Computed values

Task: estimate the r2SCAN meta-GGA result for the rhenium rhodium silicide ReRhSi3 [Pbcn] (temperature: 300).
Answer: lattice thermal conductivity along c at 300 K by the Boltzmann equation in r2SCAN 7.01 W/(m K)

Q: What does r²SCAN+rVV10 give for ZnInNS [R3m]?
A: The net magnetic moment is 0.00 μB per atom.

Task: estimate the Boltzmann equation in r²SCAN+U result for the copper molybdenum oxide CuMoO4 [P21/c] (temperature: 300) (remark: without scattering by spins).
Answer: mean lattice thermal conductivity at 300 K by the Boltzmann equation in r2SCAN+U 1.12 W/(m K), lattice thermal conductivity in its worst direction at 300 K by the Boltzmann equation in r2SCAN+U 0.72 W/(m K) and ratio of the best direction's lattice thermal conductivity to the worst's at 300 K by the Boltzmann equation in r2SCAN+U 2.53

Task: estimate the r2SCAN meta-GGA result for Na4(CN)2(CN2) [I-42d].
Answer: formation energy -0.35 eV per atom

Task: estimate the r²SCAN+rVV10 result for the (10-14) facet of sodium scandium sulfide NaScS2 [R-3m].
Answer: ionization potential 5.47 eV

Q: What does r2SCAN meta-GGA give for LiMg5Sn5VN12(001) [Pc]?
A: The surface energy is 1.75 J/m².

Q: What does r2SCAN meta-GGA give for the Ru-Ga-Al compound RuGa2Al [P42/mnm]?
A: The bulk modulus is 123 GPa.

Q: What does r2SCAN meta-GGA give for the (221) facet of gallium zirconium oxide Ga4Zr3O12 [P4/nbm]?
A: The ionization potential is 7.00 eV.